Simulation summary

r2SCAN+U predicts that RbCuPdF5 (Imma) has an energy of formation of -2.04 eV/atom.
r2SCAN+rVV10 predicts that Cs2KGdI6 (Fm-3m) has a net moment of 0.70 μB/atom.
r²SCAN gives Ni5GaSi (P4/mmm) a field gradient Vzz (Ga) of -1.37 ×10²¹ V/m², a field gradient's asymmetry (Ga) of 0.00, a quadrupole coupling size (Ga) of 5.67 MHz, a highest NQR line (Ga) of 2.84 MHz, a field gradient Vzz (Si) of 0.53 ×10²¹ V/m² and a field gradient's asymmetry (Si) of 0.00.
r2SCAN+rVV10 gives PrAs (Fm-3m) a unscreened plasma energy of free electrons of 1.88 eV, a lowest plasmon of 10.48 eV, a sunlight absorbed by an opaque piece of 63 %, a daylight through a 10 nm film of 43 % and a mean interband ε2 from 800 to 2500 nm of 11.